[r²SCAN] LaNiBi [F-43m, #216], at 300 kelvin: frequency below which heat is carried (50%) = 65 cm-1, frequency below which heat is carried (90%) = 91 cm-1
[r²SCAN] gamma-Li3VO4, at 600 kelvin: frequency below which heat is carried (50%) = 78 cm-1, frequency below which heat is carried (90%) = 199 cm-1
[r2SCAN+U] FeAs3O9 [Cc, #9], at 600 kelvin: frequency below which heat is carried (50%) = 42 cm-1, frequency below which heat is carried (90%) = 164 cm-1
[r2SCAN+rVV10] W2Se3S [P-6m2, #187], at 300 kelvin: frequency below which heat is carried (50%) = 81 cm-1, frequency below which heat is carried (90%) = 127 cm-1
[r²SCAN] Tb2CuGe4O12 [P-1, #2], at 300 kelvin: frequency below which heat is carried (50%) = 50 cm-1, frequency below which heat is carried (90%) = 176 cm-1
[r2SCAN+rVV10] GaSiS3 [P-31m, #162], at 300 kelvin: frequency below which heat is carried (50%) = 43 cm-1, frequency below which heat is carried (90%) = 143 cm-1
[r²SCAN] double perovskite Ca2ScTaO6, at 300 kelvin: frequency below which heat is carried (50%) = 72 cm-1, frequency below which heat is carried (90%) = 234 cm-1
[r²SCAN] Ba3Hf2ZrO9 [P-3m1, #164], at 600 kelvin: frequency below which heat is carried (50%) = 95 cm-1, frequency below which heat is carried (90%) = 305 cm-1
[r²SCAN] Mg2Te2O7 [Cm], at 300 K: frequency below which heat is carried (50%) = 56 cm-1, frequency below which heat is carried (90%) = 267 cm-1
[r²SCAN] Sr2Mg2P3 [C2/m, #12], at 600 kelvin: frequency below which heat is carried (50%) = 51 cm-1, frequency below which heat is carried (90%) = 164 cm-1
[r²SCAN] 1:2 ordered perovskite Ba3MgTa2O9, at 300 kelvin: frequency below which heat is carried (50%) = 70 cm-1, frequency below which heat is carried (90%) = 299 cm-1
[r²SCAN] Zn2SnSiP4 [I-4], at 300 K: frequency below which heat is carried (50%) = 47 cm-1, frequency below which heat is carried (90%) = 77 cm-1